| Crystal | Case | Theory | Mean Ru-Cl bond length [Å] | Mean Ru-C bond length [Å] | Shortest intermolecular Cl-H contact [Å] | Shortest intermolecular O-H contact [Å] | Shortest intermolecular Cl-C contact [Å] |
|---|---|---|---|---|---|---|---|
| solid Ru(C5H4Me)(CO)2Cl | molecular crystal, space group P21/c, Z = 4 in the primitive cell | rev-vdW-DF2 | 2.413 | 2.148 | 2.57 | 2.36 | 3.51 |